| compound | space group | method | result |
|---|---|---|---|
| CoNa3F6 | P21/c, No. 14 | r2SCAN+U | mass density 3.31 g/cm³; decomposition energy (negative if stable) -31 meV atom⁻¹ |
| PdSeS | Cc, No. 9 | r2SCAN+rVV10 | mass density 5.69 g/cm³; decomposition energy (negative if stable) 33 meV atom⁻¹; energy of cohesion 3.71 eV per atom |